Simulation summary

Al–Co pair (neutral atoms, isolated), lowest electronic state found, classical scattering by the repulsive part of the potential, Al striking Co at rest, by laboratory energy by scalar-relativistic r2SCAN (remark: not checked against measurements) -> stopping cross section due to elastic nuclear collisions at 146 eV 177 eV Å², stopping cross section due to elastic nuclear collisions at 437 eV 319 eV Å², stopping cross section due to elastic nuclear collisions at 1458 eV 509 eV Å², stopping cross section due to elastic nuclear collisions at 4373 eV 699 eV Å²
Zn–Te pair (neutral atoms, isolated), lowest electronic state found, classical scattering by the repulsive part of the potential, Te striking Zn at rest, by laboratory energy by scalar-relativistic r2SCAN (remark: not checked against measurements) -> stopping cross section due to elastic nuclear collisions at 295 eV 582 eV Å², stopping cross section due to elastic nuclear collisions at 886 eV 1130 eV Å², stopping cross section due to elastic nuclear collisions at 2952 eV 2120 eV Å², stopping cross section due to elastic nuclear collisions at 8855 eV 3340 eV Å²
an isolated pair of neutral Zn and Ru atoms, lowest electronic state found, classical scattering by the repulsive part of the potential, Zn striking Ru at rest, by laboratory energy by scalar-relativistic r2SCAN (remark: not checked against measurements) -> stopping cross section due to elastic nuclear collisions at 165 eV 322 eV Å², stopping cross section due to elastic nuclear collisions at 494 eV 607 eV Å², stopping cross section due to elastic nuclear collisions at 1647 eV 1120 eV Å², stopping cross section due to elastic nuclear collisions at 4941 eV 1830 eV Å²
N–Cr pair (neutral atoms, isolated), lowest electronic state found, classical scattering by the repulsive part of the potential, Cr striking N at rest, by laboratory energy by scalar-relativistic r2SCAN (remark: not checked against measurements) -> stopping cross section due to elastic nuclear collisions at 471 eV 296 eV Å², stopping cross section due to elastic nuclear collisions at 1414 eV 535 eV Å², stopping cross section due to elastic nuclear collisions at 4712 eV 843 eV Å², stopping cross section due to elastic nuclear collisions at 14136 eV 1030 eV Å²
Os–Pt pair (neutral atoms, isolated), lowest electronic state found, classical scattering by the repulsive part of the potential, Pt striking Os at rest, by laboratory energy by scalar-relativistic r2SCAN (remark: not checked against measurements) -> stopping cross section due to elastic nuclear collisions at 203 eV 537 eV Å², stopping cross section due to elastic nuclear collisions at 608 eV 1110 eV Å², stopping cross section due to elastic nuclear collisions at 2026 eV 2260 eV Å², stopping cross section due to elastic nuclear collisions at 6077 eV 4000 eV Å²
Zn–Ta pair (neutral atoms, isolated), lowest electronic state found, classical scattering by the repulsive part of the potential, Ta striking Zn at rest, by laboratory energy by scalar-relativistic r2SCAN (remark: not checked against measurements) -> stopping cross section due to elastic nuclear collisions at 377 eV 636 eV Å², stopping cross section due to elastic nuclear collisions at 1130 eV 1220 eV Å², stopping cross section due to elastic nuclear collisions at 3768 eV 2350 eV Å², stopping cross section due to elastic nuclear collisions at 11303 eV 3980 eV Å²
Mn–Rb pair (neutral atoms, isolated), lowest electronic state found, classical scattering by the repulsive part of the potential, Mn striking Rb at rest, by laboratory energy by scalar-relativistic r2SCAN (remark: not checked against measurements) -> stopping cross section due to elastic nuclear collisions at 164 eV 306 eV Å², stopping cross section due to elastic nuclear collisions at 493 eV 566 eV Å², stopping cross section due to elastic nuclear collisions at 1643 eV 1020 eV Å², stopping cross section due to elastic nuclear collisions at 4928 eV 1530 eV Å²
Sr–Ba pair (neutral atoms, isolated), lowest electronic state found, classical scattering by the repulsive part of the potential, Ba striking Sr at rest, by laboratory energy by scalar-relativistic r2SCAN (remark: not checked against measurements) -> stopping cross section due to elastic nuclear collisions at 257 eV 741 eV Å², stopping cross section due to elastic nuclear collisions at 770 eV 1330 eV Å², stopping cross section due to elastic nuclear collisions at 2567 eV 2330 eV Å², stopping cross section due to elastic nuclear collisions at 7702 eV 3710 eV Å²